Calculated properties

clean TiN(100), reaction Ru(tmm)(CO)3 → Ru(tmm)(CO)2* + CO* (Ru(tmm)(CO)3 = tricarbonyl(trimethylenemethane)ruthenium) at a full inhibitor layer of acetone (bound by acetone → C3H5O* + ½ H2; 3.4 per nm²), 1.78 nm² surface unit cell; optB88-vdW//r2SCAN+rVV10 (remark: not checked against measurements; from a constrained structure, not a true saddle); transition-state energy referenced to the reactants at infinite separation 0.77 eV; TS energy on the inhibited surface relative to that on the uninhibited surface, each at its best site 1.34 eV
bare W(110), reaction Mo(NMe2)4 → Mo(NMe2)3* + NMe2* (Mo(NMe2)4 = tetrakis(dimethylamido)molybdenum) at a full inhibitor layer of aniline (bound by aniline → C6H6N* + ½ H2; 2.7 per nm²), 1.48 nm² cell; rev-vdW-DF2//r2SCAN+rVV10 (remark: not checked against measurements; from a constrained structure, not a true saddle; its electronic state is in doubt); transition-state energy referenced to the reactants at infinite separation 3.39 eV; surface reaction barrier starting from the adsorbed state 4.10 eV; TS energy on the inhibited surface relative to that on the uninhibited surface, each at its best site 7.63 eV
bare Cu(111), reaction Ru(EtCp)2 → C14H17Ru* + H* (by C-H scission; Ru(EtCp)2 = bis(ethylcyclopentadienyl)ruthenium) at a full inhibitor layer of 1,2,4-triazole (bound by triazole → C2H2N3* + ½ H2; 5.4 per nm²), less one molecule per cell,, 1.48 nm² cell; rev-vdW-DF2//r2SCAN+rVV10 (remark: not checked against measurements; an unconfirmed saddle; the inhibitors move aside, over an unknown barrier); transition-state energy referenced to the reactants at infinite separation 1.67 eV; surface reaction barrier starting from the adsorbed state 2.34 eV; TS energy on the inhibited surface relative to that on the uninhibited surface, each at its best site 1.33 eV
silicon (100) surface, 2×1 dimer reconstruction, with one chlorine atom on each dimer atom, reaction Hf(NEtMe)4 → Hf(NEtMe)3* + NEtMe* (opening one of the surface's Si-Si bonds; Hf(NEtMe)4 = tetrakis(ethylmethylamido)hafnium), 1.18 nm² surface unit cell; rev-vdW-DF2//r2SCAN+rVV10 (remark: r2SCAN+rVV10 missed its lab check on barriers; a higher saddle may lie on the way; a lower path may exist; crowded by its periodic images); transition-state energy referenced to the reactants at infinite separation 2.44 eV
clean Pt(111), reaction [C4H9O3P]H* + HfCl4 → [C4H9O3P]HfCl3* + HCl at a full inhibitor layer of butylphosphonic acid (bound by BuPO3H2 → PC4H10O3* + ½ H2; 4.8 per nm²), 1.67 nm² surface unit cell; optB88-vdW//r2SCAN+rVV10 (remark: not checked against measurements; from a constrained structure, not a true saddle); transition-state energy referenced to the reactants at infinite separation -0.22 eV; surface reaction barrier starting from the adsorbed state 0.73 eV
clean Ir(111), reaction Ru(EtCp)2 → Ru(EtCp)* + EtCp* (Ru(EtCp)2 = bis(ethylcyclopentadienyl)ruthenium) at a full inhibitor layer of aniline (bound by aniline → aniline*; 1.3 per nm²), 1.59 nm² surface unit cell; optB88-vdW//r2SCAN+rVV10 (remark: not checked against measurements; from a constrained structure, not a true saddle; the top may be a constrained point on the way into the layer); transition-state energy referenced to the reactants at infinite separation -0.55 eV; TS energy on the inhibited surface relative to that on the uninhibited surface, each at its best site 1.39 eV
amorphous HfO2 with 6.7 OH per nm², reaction SiMe2(nOct)(NMe2) → SiMe2(nOct)* + NMe2* (SiMe2(nOct)(NMe2) = (dimethylamino)dimethyl(octyl)silane), 2.39 nm² cell; ωB97M-V//r2SCAN+rVV10 (remark: r2SCAN+rVV10 missed its lab check on barriers; one patch of a glass that a learned potential made); transition-state energy referenced to the reactants at infinite separation -0.46 eV
amorphous SiO2 with 4.1 OH per nm², reaction O-[C10H23Si]* + Hf(NMe2)4 → O-Hf(NMe2)3* + [C10H23Si]NMe2 (Hf(NMe2)4 = tetrakis(dimethylamido)hafnium) at a full inhibitor layer of (dimethylamino)dimethyl(octyl)silane (bound by SiMe2(nOct)(NMe2) + H* → SiC10H23* + C2H7N; 2.8 per nm²), less one molecule per cell,, 1.45 nm² cell; rev-vdW-DF2//r2SCAN+rVV10 (remark: not checked against measurements; a higher saddle may lie on the way; an unconfirmed saddle; one patch of a glass that a learned potential made; the reference layer relaxed to a lower form; the slab has a lower form); transition-state energy referenced to the reactants at infinite separation 1.76 eV; surface reaction barrier starting from the adsorbed state 2.52 eV
(2×1)-reconstructed Si₀.₅Ge₀.₅(100) with each dimer atom capped by one H, reaction MoOCl4 → MoOCl3* + Cl* (opening one of the surface's Si-Ge bonds), 1.22 nm² surface unit cell; rev-vdW-DF2//r2SCAN+rVV10 (remark: r2SCAN+rVV10 missed its lab check on barriers; a lower path may exist; a spin crossing wasn't calculated; a structure isn't fully relaxed; its electronic state is in doubt; one random arrangement of the alloy; other bonds change too); transition-state energy referenced to the reactants at infinite separation 0.05 eV
Al₂O₃ (amorphous, bare surface), reaction Ru(PhEt)(Et-chd) → Ru(PhEt)* + Et-chd (Ru(PhEt)(Et-chd) = (1-ethyl-1,4-cyclohexadiene)(ethylbenzene)ruthenium), 1.11 nm² surface unit cell; r2SCAN+rVV10 (remark: this method missed its lab check on barriers; a higher saddle may lie on the way; a lower path may exist; crowded by its periodic images; one patch of a glass that a learned potential made; the saddle may be that of another motion); transition-state energy referenced to the reactants at infinite separation 0.12 eV
bare NiSi(010), in the setting Pnma, whose b is the shortest axis, reaction [C4H9S]* + MoO2Cl2 → Cl* + [C4H9S]MoO2Cl at a full inhibitor layer of butanethiol (bound by BuSH → C4H9S* + H*; 4.4 per nm²), 1.13 nm² cell; r2SCAN+rVV10 (remark: not checked against measurements; from a constrained structure, not a true saddle; the products lie above the transition state; the slab has a lower form; the top is only an upper limit; the top may be a constrained point on the way into the layer); transition-state energy referenced to the reactants at infinite separation -0.32 eV
amorphous WO3 with 4.1 OH per nm² (a model of tungsten's native oxide), reaction O-[C5H13O2Si]* + MoO2Cl2 → O-MoOCl2(O[C5H13O2Si])* at a full inhibitor layer of trimethoxy(propyl)silane (bound by Si(nPr)(OMe)3 + H* → SiC5H13O2* + CH4O; 2.0 per nm²), less one molecule per cell,, 1.46 nm² cell; r2SCAN+rVV10 (remark: not checked against measurements; from a constrained structure, not a true saddle; one patch of a glass that a learned potential made); transition-state energy referenced to the reactants at infinite separation 0.92 eV; surface reaction barrier starting from the adsorbed state 1.82 eV
bare Ru(0001), reaction [C2H3O2]* + CoCp(CO)2 → [C2H3O2]Co(C5H5)(CO)* + CO (CoCp(CO)2 = dicarbonyl(cyclopentadienyl)cobalt) at a full inhibitor layer of acetic acid (bound by AcOH → C2H3O2* + ½ H2; 7.6 per nm²), 1.57 nm² cell; rev-vdW-DF2//r2SCAN+rVV10 (remark: not checked against measurements; its electronic state is in doubt); transition-state energy referenced to the reactants at infinite separation 2.02 eV; surface reaction barrier starting from the adsorbed state 2.40 eV
OH-terminated wz-CoO(0001), 5.7 bridge-bonded OH per nm², a model for cobalt's native oxide, reaction C3H9Si* + H2 → C3H10Si + H* at a full inhibitor layer of (dimethylamino)trimethylsilane (bound by SiMe3(NMe2) + H* → SiC3H9* + C2H7N; 2.8 per nm²), 1.40 nm² surface unit cell; r2SCAN+rVV10 (remark: this method missed its lab check on layers' densities and losses); transition-state energy referenced to the reactants at infinite separation 1.47 eV; maximum activation energy from any minimum along the reaction path 1.41 eV; E(adsorbed products) − E(separated reactants) 0.96 eV; ΔE, separated reactants → separated products 1.72 eV; product desorption energy 0.75 eV
clean Co(0001), reaction Ru(tmm)(CO)3 → C7H5O3Ru* + H* (by C-H scission; Ru(tmm)(CO)3 = tricarbonyl(trimethylenemethane)ruthenium) at a full inhibitor layer of butanal (bound by butanal → C4H7O* + ½ H2; 6.1 per nm²), 1.47 nm² surface unit cell; rev-vdW-DF2//r2SCAN+rVV10 (remark: not checked against measurements; a structure isn't fully relaxed; from a constrained structure, not a true saddle; the inhibitors move aside, over an unknown barrier); transition-state energy referenced to the reactants at infinite separation 4.54 eV; surface reaction barrier starting from the adsorbed state 4.86 eV; TS energy on the inhibited surface relative to that on the uninhibited surface, each at its best site 6.72 eV
amorphous Si3N4 with 4.3 NH2 and 4.3 NH per nm², carrying the product of CoCp(CO)2 → Co(C5H5)(CO)* + CO, reaction Co(C5H5)(CO)* + H2 → CoH(CO)* + CpH, 1.16 nm² surface unit cell; ωB97M-V//r2SCAN+rVV10 (remark: not checked against measurements; a spin crossing wasn't calculated; its edge-sharing tetrahedra may be unusually reactive; one patch of a glass that a learned potential made; the precursor's own reaction is doubtful; the reference surface relaxed to a lower form; the slab has a lower form); transition-state energy referenced to the reactants at infinite separation 1.37 eV
hydroxylated monoclinic ZrO2(-111), with 4.5 bridging OH per nm², carrying the product of O-H* + Ru(dmpd)2 → O-Ru(dmpd)* + Hdmpd, reaction Ru(dmpd)* + H2 → RuH(dmpd)* + H* (with that H on an atom that held the fragment), 1.33 nm² cell; rev-vdW-DF2//r2SCAN+rVV10 (remark: not checked against measurements; the precursor's own reaction is doubtful); transition-state energy referenced to the reactants at infinite separation 0.49 eV; E(adsorbed products) − E(separated reactants) -0.26 eV
a-TiO₂ with an OH site density of 4.1 sites/nm², reaction O-H* + TiCl4 → O-TiCl3* + HCl at a full inhibitor layer of (dimethylamino)trimethylsilane (bound by SiMe3(NMe2) + H* → SiC3H9* + C2H7N; 3.4 per nm²), less one molecule per cell,, 1.46 nm² surface unit cell; rev-vdW-DF2//r2SCAN+rVV10 (remark: not checked against measurements; one patch of a glass that a learned potential made); transition-state energy referenced to the reactants at infinite separation -0.02 eV; surface reaction barrier starting from the adsorbed state 0.66 eV; TS energy on the inhibited surface relative to that on the uninhibited surface, each at its best site 0.79 eV; E(adsorbed products) − E(separated reactants) -0.60 eV; ΔE, separated reactants → separated products -0.31 eV
bare cubic TaN(100), distorted, reaction [C5H14NSi]* + Hf(NMe2)4 → NMe2* + [C5H14NSi]Hf(NMe2)3* (Hf(NMe2)4 = tetrakis(dimethylamido)hafnium) at a full inhibitor layer of (dimethylamino)trimethylsilane (bound by SiMe3(NMe2) → SiC5H14N* + ½ H2; 1.9 per nm²), 1.54 nm² cell; optB88-vdW//r2SCAN+rVV10 (remark: not checked against measurements; from a constrained structure, not a true saddle; its electronic state is in doubt; the ideal slab's distortion is peculiar to this cell; the true top may be higher); transition-state energy referenced to the reactants at infinite separation 1.59 eV; surface reaction barrier starting from the adsorbed state 2.81 eV
Mo(110), with half a layer of O in threefold hollows (2×1), reaction [C4H9S]* + Ru(EtCp)2 → EtCp* + [C4H9S]Ru(EtCp) (Ru(EtCp)2 = bis(ethylcyclopentadienyl)ruthenium) at a full inhibitor layer of butanethiol (bound by BuSH → C4H9S* + ½ H2; 5.0 per nm²), less one molecule per cell,, 1.82 nm² cell; rev-vdW-DF2//r2SCAN+rVV10 (remark: not checked against measurements; a higher saddle may lie on the way; from a constrained structure, not a true saddle; the reference layer relaxed to a lower form); transition-state energy referenced to the reactants at infinite separation 3.08 eV; surface reaction barrier starting from the adsorbed state 3.65 eV
hydroxylated hexagonal La2O3(0001), with 10.0 OH per nm², reaction Ru(tmm)(CO)3 → RuC7H6O3* (in which the surface's O-H bond parts; Ru(tmm)(CO)3 = tricarbonyl(trimethylenemethane)ruthenium) at a full inhibitor layer of butanethiol (bound by BuSH + OH* → C4H9S* + H2O; 5.8 per nm²), 1.20 nm² cell; ωB97M-V//r2SCAN+rVV10 (remark: not checked against measurements; from a constrained structure, not a true saddle; the slab has a lower form; the surface has many forms, and lower ones may exist); transition-state energy referenced to the reactants at infinite separation 5.32 eV; surface reaction barrier starting from the adsorbed state 5.74 eV; TS energy on the inhibited surface relative to that on the uninhibited surface, each at its best site 5.33 eV
AlN(0001) with its topmost Al atoms 75% NH₂-capped and 25% NH₃-capped, following MoO₂Br₂ chemisorption via N-H* + MoO₂Br₂ → N-MoO₂Br* + HBr, reaction MoO2Br* + H2 → MoHOBr(OH)*, 1.00 nm² surface unit cell; rev-vdW-DF2//r2SCAN+rVV10 (remark: not checked against measurements; the polar slab has an unscreened field; the precursor's own reaction is doubtful; the reference surface relaxed to a lower form); transition-state energy referenced to the reactants at infinite separation 1.48 eV; E(adsorbed products) − E(separated reactants) 0.84 eV
amorphous MoO3 with 4.1 OH per nm² (a model of molybdenum's native oxide), reaction O-H* + Ru(EtCp)(dmpd) → O-Ru(EtCp)* + Hdmpd (Ru(EtCp)(dmpd) = (2,4-dimethylpentadienyl)(ethylcyclopentadienyl)ruthenium), 1.46 nm² cell; rev-vdW-DF2//r2SCAN+rVV10 (remark: r2SCAN+rVV10 missed its lab check on barriers; from a constrained structure, not a true saddle; one patch of a glass that a learned potential made); transition-state energy referenced to the reactants at infinite separation -0.48 eV
disordered RuO2 layer on Ru(0001), with 3.8 OH per nm² (a model of ruthenium's native oxide), reaction O-H* + Ru(EtCp)2 → O-Ru(EtCp)* + EtCpH (Ru(EtCp)2 = bis(ethylcyclopentadienyl)ruthenium) at a full inhibitor layer of acetylacetone (enol) (bound by Hacac + OH* → C5H7O2* + H2O; 2.5 per nm²), 1.57 nm² cell; rev-vdW-DF2//r2SCAN+rVV10 (remark: not checked against measurements; its electronic state is in doubt; one patch of a glass that a learned potential made); transition-state energy referenced to the reactants at infinite separation 2.48 eV; surface reaction barrier starting from the adsorbed state 3.61 eV; TS energy on the inhibited surface relative to that on the uninhibited surface, each at its best site 2.02 eV; E(adsorbed products) − E(separated reactants) 1.99 eV; ΔE, separated reactants → separated products 1.39 eV
clean CoSi₂(111) surface with Si-Co-Si trilayer termination, reaction MoCl5 → MoCl4* + Cl*, 1.10 nm² surface unit cell; RPBE//r2SCAN+rVV10 (remark: r2SCAN+rVV10 missed its lab check on barriers); transition-state energy referenced to the reactants at infinite separation -0.75 eV
bare Rh(111), reaction Hf(NMe2)4 → Hf(NMe2)3* + NMe2* (Hf(NMe2)4 = tetrakis(dimethylamido)hafnium) at a full inhibitor layer of butanethiol (bound by BuSH → C4H9S* + ½ H2; 7.0 per nm²), less one molecule per cell,, 0.99 nm² cell; optB88-vdW//r2SCAN+rVV10 (remark: not checked against measurements; a surface atom is drawn up, over an unknown barrier; from a constrained structure, not a true saddle; its electronic state is in doubt; r2SCAN+rVV10's magnetism here may be an artefact; the reference layer relaxed to a lower form); transition-state energy referenced to the reactants at infinite separation 5.25 eV; surface reaction barrier starting from the adsorbed state 6.14 eV; TS energy on the inhibited surface relative to that on the uninhibited surface, each at its best site 7.79 eV
clean TiC(100), reaction Ru(tmm)(CO)3 → Ru(tmm)(CO)2* + CO* (Ru(tmm)(CO)3 = tricarbonyl(trimethylenemethane)ruthenium) at a full inhibitor layer of butanethiol (bound by BuSH → C4H9S* + H*; 2.5 per nm²), less one molecule per cell,, 1.21 nm² surface unit cell; r2SCAN+rVV10 (remark: not checked against measurements); transition-state energy referenced to the reactants at infinite separation -0.59 eV; surface reaction barrier starting from the adsorbed state 1.02 eV; TS energy on the inhibited surface relative to that on the uninhibited surface, each at its best site 0.09 eV; E(adsorbed products) − E(separated reactants) -0.61 eV
amorphous Si₂N₂O substrate exposing 1.7 NH₂, 3.4 OH and 3.4 NH sites per square nanometer, reaction O-H* + Ru(EtCp)2 → O-Ru(EtCp)* + EtCpH (Ru(EtCp)2 = bis(ethylcyclopentadienyl)ruthenium) at a full inhibitor layer of (dimethylamino)trimethylsilane (bound by SiMe3(NMe2) + H* → SiC3H9* + C2H7N; 2.5 per nm²), 1.18 nm² surface unit cell; r2SCAN+rVV10 (remark: not checked against measurements; from a constrained structure, not a true saddle; its edge-sharing tetrahedra may be unusually reactive; one patch of a glass that a learned potential made; the slab has a lower form); transition-state energy referenced to the reactants at infinite separation 4.19 eV; surface reaction barrier starting from the adsorbed state 4.86 eV; TS energy on the inhibited surface relative to that on the uninhibited surface, each at its best site 3.01 eV